When C3H12AlN (R3m) (on the lattice of C3H12GaN) is calculated with HSE06+D3, the calculated E_g (direct) is 6.804 eV. We ran HSE06 on Zn3SeTe2 (C222) (-1.5% biaxial strain in the (001) plane) and found that its largest Zn–ligand distance in the first coordination shell is 2.674 angstrom and its perpendicular strain ε_⊥ along the (001) normal is 1.170 %. We ran PBEsol on LaAu2Li2 (I4/mmm) and found that its bulk modulus is 54 GPa. When Pd5PbAs (P4/mmm) (-1.6% biaxial strain in the (001) plane) is calculated with r²SCAN, the perpendicular strain ε_⊥ along the (001) normal is 1.988 %. When Mo4S3 (R-3m) is calculated with rev-vdW-DF2, the density of states N(E) averaged over approximately E_F ± 0.2 eV is 0.643 states/eV per atom. We ran LDA on Cs5AuO2Te (P4/mmm) and found that its V/N is 35.7 Å³/atom. When BaSrAu3Pb4As (Pmm2) (on the lattice of BaSrAu3Al4As) is calculated with HSE06 (remark: doubtful), the density of states N(E) averaged over approximately E_F ± 0.2 eV is 0.275 states/eV per atom. When NaCd4Bi3 (P4/mmm) is calculated with MACE-MPA-0 (machine-learned potential) (remark: without LO-TO splitting), the highest phonon wavenumber at q = 0 (without LO–TO splitting) is 107 cm⁻¹. When RbTlHg2Sb2 (P-3m1) is calculated with MACE-MPA-0+D3(BJ) (machine-learned potential), the G_VRH is 10.99 GPa, the Young's modulus E in the Hill approximation is 29.02 GPa, the elastic stiffness constant C11 is 60.96 GPa, the elastic stiffness constant C12 is 33.88 GPa, the elastic stiffness constant C13 is 24.23 GPa and the elastic stiffness constant C33 is 20.38 GPa. When MoSe2 (P-6m2) (at 4 GPa) is calculated with HSE06+D3, the volume change is -7.552 %. We ran r²SCAN on SrFeBi2O6 (R3) (+3% uniaxial strain along [0001]) and found that its highest spin magnetic moment among all atomic sites is 4.043 μB, its strain energy is 3.286 meV atom⁻¹ and its stress along the uniaxial loading direction (positive for tension) is 2.563 GPa. When IrIn2BiO8 (Cmmm) (-1.6% biaxial strain in the (001) plane) is calculated with HSE06, the calculated energy band gap is 1.38 eV. When MgAl2HfO6 (R3) is calculated with PBEsol, the G_VRH is 104.1 GPa, the Young's modulus E in the Hill approximation is 264.0 GPa, the elastic stiffness constant C11 is 375.3 GPa, the elastic stiffness constant C12 is 165.6 GPa and the elastic stiffness constant C13 is 97.12 GPa. We ran PET-MAD-S 1.6+D3(BJ) (machine-learned potential) on X2-Sc2SiO5 (+1.5% biaxial strain in the (001) plane) and found that its strain energy is 3.835 meV atom⁻¹ and its half-trace of the in-plane stress tensor (compression negative) is 3.409 GPa. We ran r²SCAN+D3(BJ) on VPt4S3Se7 (P3m1) and found that its enthalpy of formation is -0.52 eV/atom. We ran PBEsol+DMFT on Mn5Hg (Cmmm) and found that its largest screened d-shell local moment in the paramagnetic phase is 3.254 μB and its largest unscreened (instantaneous) d-shell local moment is 3.466 μB. When Ga2In5As2Sb5 (R3m) is calculated with r²SCAN, the theoretical density is 5.543 g/cm3, the average nearest-neighbor distance is 2.678 angstrom, the lattice parameter along the a axis is 4.465 angstrom, the cell parameter along the c axis is 76.62 angstrom and the average In-site bond length (4 nearest neighbors) is 2.762 angstrom. When SrLaCu2Ge12 (I4/mmm) is calculated with r²SCAN, the density of states N(E) averaged over approximately E_F ± 0.4 eV is 0.380 states/eV per atom. We ran LDA on Ti6C (P-31m) (on the lattice of Sc6C) and found that its density of states N(E) averaged over approximately E_F ± 0.2 eV is 1.495 states/eV per atom. We ran HSE06 on SrZrO3 (Pnma) (+3% biaxial strain in the (100) plane, other dimensions held) and found that its average electron effective mass is 0.63 m_e. When ReZr2S2Se4 (P3m1) is calculated with r²SCAN+rVV10, the enthalpy of formation is -0.97 eV/atom. When hexagonal Sb2Te (P-3m1) (-1.5% uniaxial strain along [11-20]) is calculated with r²SCAN+D3(BJ), the avg. transverse strain ε_T is 0.617 %. When In2PdAu3Sn3 (P3m1) is calculated with vdW-DF2, the density of states N(E) averaged over approximately E_F ± 0.2 eV is 0.356 states/eV per atom. We ran MACE-MPA-0 (machine-learned potential) on WMo2Ni (P4/mmm) and found that its enthalpy of formation is 0.10 eV/atom. When TiGaF6 (R-3) is calculated with OFR2, the enthalpy of formation is -2.95 eV/atom. We ran HSE06+D3 on 2H-GaS (+2.25% shear strain between [11-20] and [1-100]) and found that its average electron effective mass is 0.48 m_e. We ran PBEsol on HfMnAu6 (C2/m) (+3.6% uniaxial strain along [010]) and found that its magnetic moment per atom is 0.53 Bohr magnetons per atom. We ran r²SCAN on Ru7Co (Fm-3m) and found that its enthalpy of formation is 0.19 eV/atom. When Pd8Si2Bi (C2/m) is calculated with r²SCAN, the density of states N(E) averaged over approximately E_F ± 0.4 eV is 0.372 states/eV per atom. When N (P42/mnm) (at 4 GPa) is calculated with TASK, the orientationally averaged effective hole mass (harmonic average) is 3.352 m_e. When La2NiCuSi4 (Amm2) is calculated with PBEsol, the enthalpy of formation is -0.79 eV/atom. We ran r²SCAN on Cr4CoNiB4 (Pmmm) (-2% biaxial strain in the (100) plane) and found that its V/N is 8.5 Å³/atom.